At the PBEsol ΔSCF on r²SCAN+rVV10 geometries level, a surface Mg atom (bonded to 6 O; 1.1 Å below the surface's top heavy atom; one of 12 alike) of hydroxylated MgO(111), with 13.1 bridging OH per nm² (remark: its calibration, in a metal, may not carry over) shows a core-level Mg 2p3/2 binding energy (from the vacuum level, calibrated to one measured line) of 51.48 eV.